Calculated properties

near-interface O vacancy in SiO2/4H-SiC(11-20), 2.0 Å into the amorphous SiO2 from interface 1, at a site bonded to 2 Si by HSE06 hybrid DFT (remark: one site in one model; the carrier is trapped on other atoms nearby; this method missed its lab check) → isotropic C-13 hyperfine coupling of the atom with the most spin (charge state -1) 147.5 MHz